## ordered Cd₀.₇₅Zn₀.₂₅S₀.₅Se₀.₅ (11-20) in R3m, 8.2 Å film
PBEsol results
ionization potential: 5.88 eV

## GeSi3 in R3m, (11-20) surface, 7.8 Å film, hydrogen-capped
PBEsol results
ionization potential: 4.67 eV

## gallium sulfide GaS in P-6m2, isolated sheet, 3 layers
r2SCAN+D3(BJ) results
ionization potential: 6.07 eV
measured: GaS (P63/mmc): ionisation energy 6.5 eV

## Sb₂SeTe₂ in Pm, isolated sheet, 3 layers
LDA results
remark: doubtful
ionization potential: 5.23 eV

## TiO₂-II (100), 6.8 Å film
PBEsol results
ionization potential: 7.82 eV
measured: TiO2 (anatase, I41/amd): ionisation energy 7.3 eV (valence band maximum relative to vacuum)

## barium silver sulfide BaAg₂S₂ in P-3m1, (11-20) surface, 8.6 Å film
PBE results
ionization potential: 4.05 eV

## In3Al2GaSe6, sheet
PBEsol results
remark: doubtful
ionization potential: 6.07 eV

## orthorhombic tridymite (SiO2) in C2221, (110) surface, 4.4 Å film
HSE06@PBE results
ionization potential: 9.74 eV
measured: SiO2 (amorphous): ionisation energy 9.4 eV